Calculated properties

Q: What does DFT (r2SCAN) give for NiFeB2 (space group Amm2)?
A: The modulus of rigidity (G) is 155 GPa and the Young's modulus is 388 GPa.